Q: What does PBE give for PdRuSi in P-62m?
A: The net magnetic moment μ is 0.03 μB per atom.

Task: estimate the r²SCAN result for Cd5HgS6 in P3m1 ([0001]–[11-20] shear strain: +1.12%).
Answer: electron band mass 0.13 m0

Q: What does PBEsol+D3(BJ) give for Al3As2Sb in P3m1 (+1.5% (10-10) biaxial strain)?
A: The hole effective mass m_h* harmonically averaged over directions is 0.206 m0.

Q: What does MACE-MPA-0 (machine-learned potential) give for InGa3As3Bi in Amm2?
A: The V/N is 27.5 Å^3/atom.

Task: estimate the PBEsol result for a two-dimensional (2D) nanosheet of GeInSbTe4 (lattice parameters set to GeBiSbTe4 values) (remark: doubtful).
Answer: valence band maximum below the vacuum level 5.34 eV

Q: What does PBE give for TiBiAl2O6 in P4/mmm?
A: The net magnetic moment μ is 0.10 μB per atom.

Q: What does PBEsol give for TiTa3NbC5 in R3m (+0.75% (10-10) biaxial strain)?
A: The near-Fermi-level density of states (DOS, window half-width ≈ 0.2 eV) is 0.308 states/eV per atom.

Q: What does LDA give for SnBiSbS4 in R3m?
A: The min. optical phonon freq. at Γ (imag. as negative) is 39.32 cm^-1.

Q: What does PBE+U give for CdMn3O7 in R-3?
A: The heat of formation is -1.76 eV atom⁻¹.

Task: estimate the PBEsol result for ordered Hf0.5Ti0.5N in P4/mmm.
Answer: near-Fermi-level density of states (DOS, window half-width ≈ 0.2 eV) 0.400 states/eV per atom and mean magnitude of the group velocity on the Fermi surface 7.529 10⁵ m/s

Task: estimate the PBE result for NaLaVO4 in I4mm (ferromagnetically ordered).
Answer: calculated bandgap energy 0.00 eV

Task: estimate the PBEsol result for ordered Sn1.5Si0.5Pb in P3m1.
Answer: V/N 34.2 Å^3/atom